Simulation summary

formula  symmetry  case  theory  result
CaHf₂ZrN₄  P2/m  -  r²SCAN  mass density 9.23 g/cm3; ΔE vs. competing phases 29 meV/atom; cohesive energy per atom 6.82 eV per atom; electronic density of states at the Fermi level N(EF) 0.20 per eV per atom
Sn₃GeO₈  Cmmm  -  HSE06  calculated band gap Eg 2.85 eV
stannite-type Cu₂CdGeTe₄  -  -  HSE06+D3  mean atomic volume 27.4 Å^3/atom
MnRhPdGa  I-4m2  (101) surface  r²SCAN  γ_surf 1.84 J m⁻²
Li₈Sr₈Mg₂Ga₈Al₁₃SiN₃₁  P1  -  r²SCAN  ΔE vs. competing phases 45 meV/atom
Fe₃Se₄ (111) surface  Fd3̄m  slab: large  learned potential, on a structure that it relaxed and DFT didn't  hydrogen adsorption energy predicted by a machine-learning interatomic potential on a structure optimised by the potential rather than by DFT -0.30 eV
ZnSO₄  P2₁2₁2₁  -  HSE06 with spin-orbit coupling where it matters, over all directions  electron effective mass 0.49 m₀
Cu₂CdSiS₄  I4̄  -  r²SCAN+rVV10  ΔHf -0.62 eV per atom
LiNbO3-type MgTiO₃  R3c  ion: O, by: vacancy, directions: 1  r²SCAN+U (on a learned potential's structures, which DFT didn't relax again where its forces were small, with any size correction from that potential's own relaxations)  migration energy for vacancy-mediated O diffusion along the most favorable pathway 0.94 eV
ZnInGa₂AsS₄  P1  -  r²SCAN+rVV10  B0 45 GPa
SbO(PO₄)  C2/c  -  HSE06  calculated band gap Eg 4.90 eV
Hf2V3Re  P63/mmc  -  r²SCAN  shear modulus 46 GPa